{"compound": "Ta3C", "space_group": "C2/m, #12", "system": "NSP calculation", "method": "DFT (r2SCAN)", "density [g/cm³]": 15.38, "cohesive energy [eV/atom]": 8.35, "states at Fermi level [per eV per atom]": 0.468}
{"compound": "MnAlF7", "space_group": "Imma, #74", "method": "DFT (r2SCAN)", "bulk modulus [GPa]": 46}
{"compound": "CaCoN", "space_group": "P42/mmc, #131", "system": "double counting: fixed, bands: r2scan, kelvin: 600", "method": "r2SCAN+DMFT at 600 K with a fixed double counting, paramagnetic", "paramagnet's gap by DMFT [eV]": 0.0, "paramagnet's largest lasting local moment along one axis by DMFT [μB]": 0.84, "largest instantaneous local moment along one axis by DMFT [μB]": 1.57}
{"compound": "Fe2Ru3RhSn2", "space_group": "Pn-3m, #224", "method": "DFT (r2SCAN)", "magnetic moment [μB per atom]": 1.15}
{"compound": "AgSbTe", "space_group": "P21/c, #14", "system": "(110) surface", "method": "r2SCAN+rVV10", "ionization energy [eV]": 4.94}
{"compound": "CoSn2Si2", "space_group": "C2/m, #12", "method": "DFT (r2SCAN)", "formation energy [eV per atom]": -0.15}
{"compound": "MnFe5B3", "space_group": "Cmcm, #63", "method": "DFT (r2SCAN)", "energy above competing phases [meV/atom]": 23, "states at Fermi level [per eV per atom]": 0.36}
{"compound": "Zn6Fe10S21", "space_group": "P1, #1", "method": "DFT (r2SCAN)", "shear modulus [GPa]": 23, "Young's modulus [GPa]": 58}
{"compound": "InTe2", "space_group": "P21/c, #14", "method": "r2SCAN+rVV10", "formation energy [eV per atom]": -0.33}
{"compound": "Ga2SiS5", "space_group": "R-3m, #166", "method": "r2SCAN+rVV10", "formation energy [eV per atom]": -0.62}
{"compound": "PbTi13N13", "space_group": "P4/nmm, #129", "method": "DFT (r2SCAN)", "magnetic moment [μB per atom]": 0.00}
{"compound": "ZnAl2GeSe6", "space_group": "P-4, #81", "method": "r2SCAN+rVV10", "volume [Å³ per atom]": 24.5}
{"compound": "LaAgMgSe3", "space_group": "Pc, #7", "method": "DFT (r2SCAN)", "magnetic moment [μB per atom]": 0.00}
{"compound": "Cu3CoFe8O16", "space_group": "Pmna", "method": "DFT (r2SCAN)", "formation energy [eV per atom]": -1.41}
{"compound": "MnRu3Si4", "space_group": "P21, #4", "method": "DFT (r2SCAN)", "volume [Å³ per atom]": 12.9}
{"compound": "LaCu3O2(CO3)", "space_group": "Pmn21, #31", "method": "r2SCAN+rVV10", "volume [Å³ per atom]": 15.7}